Simulation summary

According to r²SCAN, the (0 0 1) face of Nb6Mo5Al [Immm] (slab thickness = 13.6 Å) has a work function of 4.75 eV. At the mTASK level, the (0 1 0) face of CaNbBi2O8 [Cmmm] (slab thickness = 10.7 Å) shows a work function of 5.51 eV. According to r²SCAN, the (11-20) face of TaMoN [R3m] (slab thickness = 7.4 Å) has a work function of 3.84 eV. At the rev-vdW-DF2 level, the (11-20) face of HfZrAsP [P-3m1] (slab thickness = 3.7 Å) shows a work function of 4.95 eV. According to HSE06, the (0 1 0) face of Ba2SrPd [Immm] (slab thickness = 9.1 Å) has a work function of 2.26 eV. At the r²SCAN level, the (1 0 0) face of AgZnGa [I4mm] (slab thickness = 12.1 Å) shows a work function of 4.11 eV. According to r²SCAN, the (10-11) face of HfMn6Sn6 [P6/mmm] (slab thickness = 4.1 Å) (remark: doubtful) has a work function of 4.31 eV. At the r²SCAN level, the (1 1 0) face of TiTaNb2N4 [P4mm] (slab thickness = 8.6 Å) shows a work function of 2.87 eV.